Calculated properties

Formula; Space group; System; experiment; Functional; Result
SnSi4C5; P3m1; -; -; HSE03; "computed width of the largest electronic gap close to E_F 1.152 eV; computed energy gap between occupied and unoccupied states 1.152 eV"
Pb2SnSe2Te(010) surface; Imm2; thickness t = 9.3 Å; -; HSE06@PBE; computed electronic band gap 0.73 eV
InSc2N3; P-3m1; (10-10) surface, 5.6 Å film; -; LDA; workfunction 3.03 eV
CoNiSi2; -; (010) film, about 12 Å thick (on the ordered crystal's own axes), with Ru for the outermost Co; -; PBEsol; average DOS within approximately ±0.2 eV of the Fermi level 0.376 states/eV per atom
Na2CdSnS4(001) surface; I-42m; thickness t = 9.9 Å; -; PBEsol; surface formation energy 0.81 J/m2
GaIn3O6; Cm; -; -; PBE; m_e* 0.17 m_0
CuAu-ordered InGaP2; P-4m2; neutral In interstitial, 32-atom cell; -; PBEsol; largest host-atom relaxation distance 2.353 angstrom
FeAl(110) surface; Pm-3m; thickness t = 6.1 Å; -; SevenNet-l3i5 (machine-learned potential); surface formation energy 1.73 J/m2
K2MoO4; Fd-3m; neutral native oxygen interstitial, 28-atom supercell; -; r2SCAN; largest host-atom relaxation distance 0.740 angstrom
tetragonal zircon BiVO4(110) surface; -; thickness t = 5.2 Å; -; HSEsol; computed minimum vertical band gap 4.692 eV
MgIr2Si; Fm-3m; neutral antisite silicon on the iridium sublattice, 32-atom supercell; -; PBEsol; average DOS within approximately ±0.4 eV of the Fermi level 0.285 states/eV per atom
galena (PbS); -; (110) face, thickness t = 18.8 Å; PbS (Fm-3m): electron affinity = 4.6 eV (300 K); PBEsol; CBM depth below vacuum 4.22 eV